Simulation summary

wurtzite GaN (space group P63mc), Pb on Ga's site, charge +1, no free-carrier scattering, 1e20 defects/cm³, averaged over directions
functional: r2SCAN + T-matrix and Boltzmann transport
remark: this method missed its lab check on dopants that give free carriers; the defect's scattering is probably a little low
reduction of the lattice thermal conductivity at 300 K: 59 %
added thermal resistivity at 300 K: 6.0 m K/kW

hydroxylated m-ZrO₂(1̄11) surface (4.5 bridging OH/nm²), MoO2Cl2 adsorbed on a full inhibitor layer of butylphosphonic acid (bound by BuPO3H2 + OH* → PC4H10O3* + H2O; 4.5 per nm²), 1.33 nm² surface unit cell, gas-phase pressure of 10 Pa
functional: transition-state theory on optB88-vdW//r2SCAN+rVV10
remark: not checked against measurements; the reference layer relaxed to a lower form; with estimated vibrations
log10 of the equilibrium fractional coverage by the intact molecule, ignoring reactions (400 °C): -8.5

(111) face of silicon capped with hydrogen atoms, reaction GeH4(g) + H* → GeH3* + H2(g) (exchange with a surface group; the molecule's Ge atom gives one of its own H atoms to the leaving group, and takes the surface's) at a surface Si atom, periodic surface cell, 1.15 nm²
functional: RPBE//r2SCAN+rVV10
remark: not checked against measurements
adsorption energy before reaction (negative if bound): 0.09 eV
reaction energy (from the separated reactants to the separated products): -0.06 eV
reaction energy (from the separated reactants to the adsorbed products, before desorption): -0.06 eV
desorption energy of the gaseous product: 0.00 eV

Sb-doped 4H-SiC (P6₃mc, 0.781% of Si sites substituted, 3.8×10²⁰ cm⁻³), neutral dopants periodically arranged on hexagonal sites (4 C neighbors, symmetry 3m), undoped lattice constants from r2SCAN, SOC omitted
functional: r2SCAN
remark: not checked against measurements; another form is close in energy, and other methods may prefer it
number of free electrons per dopant: 1